First-principles data

Fe₃Pt₂ [P4/mmm], ferromagnetic by DFT-PBE -> magnetization M 1.86 μB/atom
CdMnTe₂ [Cm], ε_[010] = +1.5%, uniaxial by HSE03 -> magnetization M 0.00 μB/atom